We ran DFT (PBEsol) on Ca3GeCl3 (Pm-3m) and found that its atomic volume is 26.7 Å³/atom. We ran DFT (r2SCAN) on LaAlWO6 (P312) and found that its atomic volume is 12.8 Å³/atom. We ran hybrid DFT (HSE06) on RaGe4O9 (P-6c2) and found that its atomic volume is 14.4 Å³/atom. When AgBiTeSe (R3m) is calculated with HSE06+D3, the atomic volume is 25.5 Å³/atom.